Simulation summary

r²SCAN gives Eu₃Pt₇B₂ (space group R3̄m) a plasma frequency of 2.57 eV, a rms Fermi velocity of 3.05 ×10⁵ m/s, a resistivity times mean free path of 32.0 ×10⁻¹⁶ Ω m², a lowest plasma frequency of 2.04 eV, a highest plasma frequency of 3.39 eV and a resistivity times mean free path along best axis of 20.1 ×10⁻¹⁶ Ω m². r²SCAN gives ordered Hf₁.₅Ti₀.₅Sb (space group Immm) a states at the Fermi level of 0.36 per eV per atom. r2SCAN+U predicts that In₂CrF₈ (space group C2/m) has a site moments (Cr) of 3.09 μB. r²SCAN predicts that V₂MnIr₂CuAl₂ (space group P4̄m2) has a largest spin moment within a sphere of 3.23 μB. r2SCAN + spin-orbit coupling gives Cu2MgSiSe2S2 (space group Fmm2) a valence spin splitting of 3 meV, a valence spin splitting coefficient α of 0.10 eV Å, a conduction spin splitting of 0.00 meV and a conduction spin splitting coefficient α of 0.11 eV Å. r2SCAN+U+rVV10 predicts that KAgMnI4 (space group I-4) has a field gradient Vzz (K) of 0.46 ×10²¹ V/m², a field gradient's asymmetry (K) of 0.00, a quadrupole coupling size (K) of 0.678 MHz, a highest NQR line (K) of 0.339 MHz, a field gradient Vzz (Ag) of 2.11 ×10²¹ V/m² and a field gradient's asymmetry (Ag) of 0.00. r2SCAN+rVV10 gives Cs₄CeAc₃S₈ (space group R3̄m) an other spins edge below the valence band top of 1.92 eV and an other spins edge above the conduction band bottom of 0.04 eV. r²SCAN predicts that LaMgGa₄ (space group P6/mmm) has an absorption of a small sphere in water (400 to 700 nm) of 13 μm²/μm³ and an absorption of a small sphere in water (700 to 1350 nm) of 2.9 μm²/μm³. r²SCAN predicts that LaNiPd (space group Immm) has a nearest neighbours (Ni–Ni) of 2.27 Å, a nearest neighbours (Ni–Pd) of 2.48 Å and a nearest neighbours (La–Ni) of 3.10 Å. r²SCAN predicts that ScRuH (space group Pmma) has an interband ε2 (0.5 eV) of 7.7, an interband ε2 (0.75 eV) of 12, an interband ε2 (1 eV) of 28, an interband ε2 (1.25 eV) of 18, an interband ε2 (1.5 eV) of 25 and an interband ε2 (2 eV) of 20. HSE06 predicts that Na₃Ni₃IO₈ (space group R3̄m) has a calculated band gap of 2.45 eV. r²SCAN predicts that CrO(SeO₄) (space group P1̄) has a bulk modulus of 77 GPa. r²SCAN gives Tb₂Rh₃Sn₅ (space group Cmc2₁) (remark: metallic, and in good metals electrons carry most of the heat) a bulk over shear modulus of 2.42, a longitudinal sound speed of 4.21 km/s, a transverse sound speed of 2.17 km/s, a mean sound speed of 2.43 km/s, a Debye temperature of 263 K and a minimum lattice thermal conductivity of 0.63 W/(m K). r2SCAN+rVV10 predicts that PdAsSe₄ (space group P2/m) has a mean Bader charge (Pd) of 0.32 e, a mean Bader charge (As) of 0.65 e and a mean Bader charge (Se) of -0.24 e. r²SCAN gives Fe15Pd (space group Pm-3m) a states at the Fermi level per eV per atom of its element (Fe 3d) of 0.61 and a states at the Fermi level per eV per atom of its element (Pd 4d) of 0.15. r²SCAN predicts that Eu₂Os₃B₅ (space group C2) has a reflectance (450 nm) of 41 %, a reflectance (550 nm) of 41 %, a reflectance (633 nm) of 42 % and a reflectance (650 nm) of 41 %. r2SCAN+rVV10 predicts that alpha-caesium lead bromide has a formation energy of -1.46 eV per atom. r2SCAN shifted to the HSE06 gap predicts that LiYPdGe (space group F4̄3m) has a direct absorption at 589 nm of 41 per μm and an efficiency of an ideal solar cell 0.5 μm thick by direct absorption of 13.3 %. r²SCAN predicts that RhIrPdPt (space group R3m) has a reflectance (450 nm) of 70 %, a reflectance (550 nm) of 75 %, a reflectance (633 nm) of 75 % and a reflectance (650 nm) of 76 %. r²SCAN gives spinel trinickel tetrasulfide a field gradient Vzz (S) of 0.28 ×10²¹ V/m², a field gradient's asymmetry (S) of 0.00, a quadrupole coupling size (S) of 0.471 MHz and a highest NQR line (S) of 0.235 MHz. r2SCAN+U gives ZnMnO₂ (space group I4̄2d) a calculated least direct gap of 1.17 eV. r²SCAN gives Ag₄OF₂ (space group C2/m) an elastic constant (C44) of 17.4 GPa, an elastic constant (C55) of 23.9 GPa, an elastic constant (C66) of 13.7 GPa, an elastic constant (C15) of 6.6 GPa, an elastic constant (C25) of 3.9 GPa and an elastic constant (C35) of 0.7 GPa. r2SCAN+rVV10 gives C12H12FN5O3 (space group P-1) a mean electron effective mass of 11.00 electron masses. r²SCAN predicts that CaAgSn₃ (space group Cmmm) has a width of hyperbolic range of 0.00 eV and a mean interband ε2 from 800 to 2500 nm of 37. r2SCAN+rVV10 predicts that BaSrNBr (space group R3m) has a mean electron effective mass of 0.68 electron masses. r2SCAN+U gives CoTiRuO₆ (space group P3̄1c) a site moments (Co) of 2.61 μB, a site moments (Ru) of -1.14 μB and a site moments (O) of -0.03 μB. r²SCAN predicts that SrAl2As2 (space group P2/m) has an electron density of states mass of 0.55 m_e, an effective density of conduction states at 300 K of 1e+19 per cm³, a distance to the next conduction band of 0.22 eV, a hole mass of 0.53 m_e, a hole density of states mass of 0.70 m_e and an effective density of valence states at 300 K of 1.5e+19 per cm³. r2SCAN+rVV10 gives Cs₂Pd₂USe₄ (space group C2/m) a calculated band gap of 0.00 eV. r²SCAN gives Mg6NiSn (space group P42cm) a mean Bader basin volume (Mg) of 10.6 Å³, a mean Bader basin volume (Ni) of 52.0 Å³ and a mean Bader basin volume (Sn) of 51.0 Å³. r²SCAN predicts that Zr₂FeCo (space group P4/mmm) has a resistivity times mean free path along worst axis of 11.4 ×10⁻¹⁶ Ω m² and a spin polarisation of current of 45 %. r²SCAN gives Ac₃Cu₂GaO₉ (space group P3̄m1) a net magnetic moment of 0.00 μB per atom. r²SCAN gives Ag₃InGa₃ (space group P6₃/mmc) a permittivity at 633 nm (ε1) of -30 and a permittivity at 633 nm (ε2) of 17.